compound; symmetry; method; result
CaGe(PO₄)₂; C2/c; DFT (r2SCAN); "Ge NQCC (absolute value) 25.7 MHz; maximum germanium nuclear quadrupole resonance (NQR) frequency 4.17 MHz; Vzz(P) -3.12 ×10²¹ V/m²; asymmetry parameter of the electric field gradient at P 0.13"
Ti-Bi compound Ti₈Bi₉; P4/nmm; DFT (r2SCAN); "3d-projected electron count per Ti site in the occupied bands 2.9; barycentre of the filled part of the Ti 3d band referenced to the Fermi energy -1.53 eV; 6s-projected electron count per Bi site in the occupied bands 1.8; barycentre of the filled part of the Bi 6s band referenced to the Fermi energy -11.21 eV; 6p-projected electron count per Bi site in the occupied bands 3.5; barycentre of the filled part of the Bi 6p band referenced to the Fermi energy -2.99 eV"
CaBi₂Cu₂O₄Se₂; I4/mmm; r2SCAN+rVV10; "real part ε1 of the complex permittivity for 633 nm light 3.5; imaginary permittivity ε″ at 633 nm 1.3"
Ba₂AgAu₃As₄ (barium silver gold arsenide); P-4m2; DFT (r2SCAN); "elastic constant C11 99.7 GPa; elastic constant C12 59.6 GPa; elastic constant C13 61.3 GPa; elastic constant C33 103 GPa; elastic constant C44 36.5 GPa; elastic constant C66 21.9 GPa"
Ca-Ag-Ga compound Ca₃AgGa; Cmcm; DFT (r2SCAN); "optical reflectivity R at 450 nm 42 %; optical reflectivity R at 550 nm 64 %; optical reflectivity R at 633 nm 70 %; optical reflectivity R at 650 nm 72 %"
ordered CoIn₀.₂Al₀.₈; P4/mmm; DFT (r2SCAN); "elastic shear modulus 112 GPa; elastic modulus 271 GPa; Poisson's ratio 0.22; ρ 7.08 g/cm^3; bulk modulus B 159 GPa; universal anisotropic index 0.28"
SrMn₄S₈ (strontium manganese sulfide); R-3m; DFT (r2SCAN); "free-carrier plasma frequency 1.89 eV; Fermi-surface rms average of vF 2.64 ×10⁵ m/s; interconnect figure of merit ρλ 38.6 ×10⁻¹⁶ Ω m²; minimum unscreened plasma frequency 0.74 eV; maximum plasma frequency 2.25 eV; product of resistivity and electron mean free path along the most favourable axis 27.5 ×10⁻¹⁶ Ω m²"
Co₄BP₃; Pm; DFT (r2SCAN); "elastic constant C11 485 GPa; elastic constant C12 111 GPa; elastic constant C13 120 GPa; elastic constant C22 361 GPa; elastic constant C23 156 GPa; elastic constant C33 422 GPa"
C₁₀H₁₂N₈S₂Zn; C2/c; r2SCAN+rVV10; "1s-projected electron count per H site in the occupied bands 0.7; VBM-referenced center of mass of the occupied H 1s partial DOS -5.74 eV; 3p-projected electron count per S site in the occupied bands 4.3; VBM-referenced center of mass of the occupied S 3p partial DOS -1.41 eV"
Ca-Ru-Cu compound CaRuCu; Imma; DFT (r2SCAN); "imaginary part of the interband dielectric function at 0.5 eV 13; imaginary part of the interband dielectric function at 0.75 eV 21; imaginary part of the interband dielectric function at 1 eV 24; imaginary part of the interband dielectric function at 1.25 eV 33; imaginary part of the interband dielectric function at 1.5 eV 30; imaginary part of the interband dielectric function at 2 eV 21"
Zr-Ni compound Zr₄Ni; P-1; DFT (r2SCAN); enthalpy of formation -0.14 eV per atom
TlSrCrCl₆ (thallium strontium chromium chloride); P-31c; r2SCAN+U+rVV10 shifted to the HSE06 gap; "refractive index for 589 nm light polarised normal to the c axis 1.91; nc(589 nm) 1.89"
Al₂W₃O₁₂ (aluminum tungsten oxide); Pbcn; DFT (r2SCAN); "3p-projected electron count per Al site in the occupied bands 0.6; VBM-referenced center of mass of the occupied Al 3p partial DOS -4.46 eV; 5d-projected electron count per W site in the occupied bands 3.2; VBM-referenced center of mass of the occupied W 5d partial DOS -3.77 eV; 2p-projected electron count per O site in the occupied bands 4.9; VBM-referenced center of mass of the occupied O 2p partial DOS -2.28 eV"
NiPtCuSn; Pmmm; DFT (r2SCAN); "free-carrier plasma frequency 6.03 eV; Fermi-surface rms average of vF 7.36 ×10⁵ m/s; interconnect figure of merit ρλ 10.4 ×10⁻¹⁶ Ω m²; minimum unscreened plasma frequency 4.67 eV; maximum plasma frequency 7.47 eV; product of resistivity and electron mean free path along the most favourable axis 6.71 ×10⁻¹⁶ Ω m²"
Ni2Ge3O8; C2/m; r2SCAN+U; average spin moment ms per Ni site including the moments it induces 2 μB
YBiO2Se; P21/m; DFT (r2SCAN); "calculated V(∂Eg^dir/∂V) -0.28 eV; bulk modulus B 86.3 GPa"